Task: estimate the r²SCAN on HSE06 geometries result for F on O's site next to N on O's site in rutile SnO2 (space group P42/mnm) (charge +1, spin 1/2, about C2v symmetry, nucleus: O with 3 Sn at 2.01 to 2.06 Å, 3.27 Å from the atom with the most spin, mean of 2 alike).
Answer: quadrupole coupling eQVzz/h of ¹⁷O 6.12 MHz and net spin on the atom (in its Voronoi cell) -0.003 electrons

Q: What does r²SCAN on HSE06 geometries give for the (La_Hf–F_O) defect complex in m-hafnium dioxide (charge +1, spin 1/2, on the O site with 3 Hf at a mean 2.08 Å, about C1 symmetry, nucleus: O with 1 O at 2.09 Å and 4 Hf at 2.21 to 2.46 Å, 2.09 Å from the atom with the most spin)?
A: The quadrupole coupling eQVzz/h of ¹⁷O is -6.47 MHz and the net spin on the atom (in its Voronoi cell) is 0.425 electrons.

Q: What does r²SCAN on HSE06 geometries give for a Mn_Zr center in monoclinic zirconium oxide (space group P21/c, No. 14) (charge -1, spin 2, about C1 symmetry, nucleus: O with 3 Zr at 2.09 to 2.19 Å and 1 Mn at 2.28 Å, 2.28 Å from the atom with the most spin)?
A: The quadrupole coupling eQVzz/h of ¹⁷O is -1.06 MHz and the net spin on the atom (in its Voronoi cell) is 0.050 electrons.

Q: What does hybrid DFT (HSE06) give for Mg on Hf's site next to W on Hf's site in HfZrO4 (space group Pc) (polar orthorhombic phase, Hf and Zr in alternate (001) planes, charge -1, spin 1/2, about C1 symmetry, nucleus: O with 1 W at 1.92 Å and 2 Zr at 2.11 to 2.19 Å, 1.92 Å from the atom with the most spin) (remark: the sign means little, as η is near 1)?
A: The quadrupole coupling eQVzz/h of ¹⁷O is 2.44 MHz and the field-gradient asymmetry η is 0.96.

Q: What does r²SCAN on HSE06 geometries give for the (Ti_Mg–B_Mg) defect complex in cubic MgO (magnesia) (space group Fm-3m, No. 225) (charge 0, spin 3/2, about C1 symmetry, nucleus: O with 4 Mg at 1.97 to 2.08 Å and 1 Ti at 2.08 Å, 2.08 Å from the atom with the most spin) (remark: a state with opposed spins is lower; the ground state is unsure)?
A: The quadrupole coupling eQVzz/h of ¹⁷O is 2.15 MHz and the net spin on the atom (in its Voronoi cell) is 0.069 electrons.

Task: estimate the r²SCAN on HSE06 geometries result for Zn on Ti's site in anatase TiO2 (space group I41/amd) (charge -1, spin 1/2, about C2v symmetry, nucleus: O with 3 Ti at 1.92 to 1.99 Å, 2.7 Å from the atom with the most spin, mean of 4 alike) (remark: this charge is never the stable one).
Answer: quadrupole coupling eQVzz/h of ¹⁷O -1.01 MHz and net spin on the atom (in its Voronoi cell) 0.046 electrons

Q: What does r²SCAN on HSE06 geometries give for a Pd_Zn center in wurtzite zinc(II) oxide (space group P63mc, No. 186) (charge -1, spin 1/2, about Cs symmetry, nucleus: O with 4 Zn at 1.96 to 1.99 Å, 3.25 Å from the atom with the most spin)?
A: The quadrupole coupling eQVzz/h of ¹⁷O is 0.35 MHz and the net spin on the atom (in its Voronoi cell) is 0.007 electrons.

Q: What does r²SCAN on HSE06 geometries give for the (N_O–F_O) defect complex in theta-aluminium oxide (charge +1, spin 1/2, on the O site with 3 Al at a mean 1.83 Å and the O site with 3 Al at a mean 1.79 Å, about C1 symmetry, nucleus: O with 3 Al at 1.73 to 1.90 Å, 2.84 Å from the atom with the most spin)?
A: The quadrupole coupling eQVzz/h of ¹⁷O is 3.43 MHz and the net spin on the atom (in its Voronoi cell) is 0.028 electrons.